Calculated properties

[r²SCAN molecular dynamics] aminated monoclinic HfO2(001), with 3.8 bridging NH2 and 3.8 bridging OH per nm², then modified (NH2 replaced by Br: 2.8 per nm²), recoil ejection of Br from the surface, PKA: Br with 2 Br–Hf bonds to the surface, depth from topmost atom: 0.15 Å, direction: outward normal, cell: 1.06 nm², temperature: 0 K (remark: not checked against measurements): outward kinetic energy of the emitted bromine atom far from the surface, estimated for a recoil of 6.313 eV = 0.42 eV, outward kinetic energy of the emitted bromine atom far from the surface, estimated for a recoil of 7.209 eV = 1.34 eV
[r²SCAN+rVV10] SiO2(101) (α-cristobalite, 4.9 single silanols/nm²), band of the O-H stretch of hydrogen-bonded OH bonded to Ge (the higher in wavenumber of 2 such; one mode per cell) at the reacting site before the step Ge-O-H* + HfCl4 → Ge-O-HfCl3* + HCl (earlier: GeCl4 binds at O-H and loses Cl as HCl, then H2O replaces the grafted group's Cl with OH, releasing HCl (three times)), in-plane cell area of 1.6 nm² (remark: such values missed their lab check in r2SCAN+rVV10; rough for a hydrogen-bonded group): anharmonic frequency (Morse estimate) = 3286 1/cm